Q: What does r2SCAN give for tungsten dinitride (WN2) in P6422?
A: The density is 5.65 g/cm³, the energy above competing phases is 173 meV/atom and the cohesive energy is 6.15 eV/atom.
In experiments on WN2 (phase not stated), the density is 7.7 g/cm³ (298 K).

Task: estimate the r2SCAN result for Y2CoGe4 in Amm2.
Answer: density 6.53 g/cm³, energy above competing phases 12 meV/atom, cohesive energy 4.72 eV/atom and states at Fermi level 0.44 per eV per atom

Task: estimate the r2SCAN result for Y5Ni10Cu2 in Imm2 (without spin polarization).
Answer: density 7.24 g/cm³, cohesive energy 4.71 eV/atom and states at Fermi level 0.488 per eV per atom

Q: What does r2SCAN give for ScTi5N4 in P-1?
A: The density is 4.78 g/cm³, the energy above competing phases is 29 meV/atom, the cohesive energy is 6.34 eV/atom and the states at Fermi level is 0.39 per eV per atom.

Q: What does r2SCAN give for Bi2Zn3B7N7 in P3?
A: The density is 3.12 g/cm³.

Task: estimate the r2SCAN result for RbLiMg2Al2V4Si16O48 in P-1.
Answer: density 2.79 g/cm³, energy above competing phases 31 meV/atom and cohesive energy 6.19 eV/atom

Task: estimate the r2SCAN result for KBaBi2Nb3O12 in Cm.
Answer: density 6.66 g/cm³ and cohesive energy 5.75 eV/atom

Q: What does SCAN give for Y2HfRu in Pnma?
A: The density is 7.72 g/cm³ and the states at Fermi level is 1.02 per eV per atom.

Q: What does r2SCAN give for PbGd8O13 in P21/m?
A: The density is 8.60 g/cm³ and the cohesive energy is 6.72 eV/atom.

Task: estimate the r2SCAN result for Lu2Cu3O7 in Pnnm.
Answer: density 7.78 g/cm³, energy above competing phases 88 meV/atom, cohesive energy 5.32 eV/atom and states at Fermi level 0.18 per eV per atom

Q: What does r2SCAN+rVV10 give for Sn3As2 in R-3m?
A: The density is 6.66 g/cm³, the energy above competing phases is 20 meV/atom, the cohesive energy is 3.37 eV/atom and the states at Fermi level is 0.29 per eV per atom.

Task: estimate the r2SCAN result for VRuSi in Pnma.
Answer: density 7.30 g/cm³, energy above competing phases 83 meV/atom, cohesive energy 5.77 eV/atom and states at Fermi level 0.42 per eV per atom

Task: estimate the r2SCAN+rVV10 result for Sr3BeO4 in Pbcm.
Answer: density 4.82 g/cm³, energy above competing phases 47 meV/atom and cohesive energy 5.63 eV/atom

Task: estimate the r2SCAN result for Sc3NbCN3 in I-43m.
Answer: density 5.17 g/cm³, cohesive energy 6.80 eV/atom and states at Fermi level 0.233 per eV per atom

Task: estimate the r2SCAN+rVV10 result for Sr3SbAs in Pnma.
Answer: density 4.08 g/cm³, energy above competing phases 20 meV/atom and cohesive energy 3.62 eV/atom

Q: What does r2SCAN+D4 give for Ta2Te3Se in Cm?
A: The density is 8.82 g/cm³, the energy above competing phases is 34 meV/atom and the states at Fermi level is 0.51 per eV per atom.